crystal; system; theory; result
the gas-phase oxidative addition Ru(chd)(CO)2 + H2 → RuH2(chd)(CO)2; chd: 1,3-cyclohexadiene; ωB97X-D3(BJ); "first reactant's Hirshfeld charge on ruthenium 0.30 e; second-reactant H-H bond length for the bond that reacts 0.76 Å; H–H Mayer BO (reacting bond of reactant 2) 1.00"
gas-phase reaction Ru(dmbd)(CO)2 + cyclo[NHSiH2NHSiH2] → RuH(cyclo[NSiH2NHSiH2])(dmbd)(CO)2; "second reactant: a molecular model of a silazane ring of two Si; surface modeled: silicon nitride; dmbd: 2,3-dimethylbutadiene"; ωB97X-D3(BJ); first reactant's Hirshfeld charge on ruthenium 0.30 e